Computed values

When Sc₅Zn₄Ga intermetallic [P4/mmm] is calculated with r2SCAN meta-GGA, the colour parameter L* is 77, the CIELAB a* (+ red, − green) is 1, the b* is 3 and the chroma C* is 4.